Calculated properties

DFT-PBEsol gives ordered TaSi1.5Ge0.5 in Amm2, No. 38 a density of 9.684 g/cm³, a mean distance to the nearest neighbour of 2.688 Å, a lattice constant a of 4.647 Å, a lattice constant b of 4.647 Å, a lattice constant c of 8.238 Å and a mean distance from the Ta site to its 10 nearest neighbours of 2.709 Å.
DFT-PBE predicts that SiGe in Fm-3m has a density of 4.639 g/cm³, a mean distance to the nearest neighbour of 2.622 Å, a lattice constant a of 5.244 Å and a mean distance from the Ge site to its 6 nearest neighbours of 2.622 Å.